Calculated properties

K in place of Pb at the 180° domain wall on (100) in tetragonal PbTiO3, with a and b clamped to SrTiO3, charge -1, defect at (0, 0, 0) of the non-polar parent's cell, one defect per 65 Å² of wall; r2SCAN+rVV10; distance from K to its nearest bonded neighbour at the lowest-energy domain-wall site 2.77 angstrom; Bader atomic charge of K in the minimum-energy configuration at the domain wall 0.83 e; smallest K bond length, lower-energy domain 2.76 angstrom; Bader charge on K in the energetically favoured domain 0.83 e